{"formula": "Cr11MnP6", "sg": "Imm2, #44", "xc": "GGA-PBE", "magnetic moment per atom [μB per atom]": 0.25}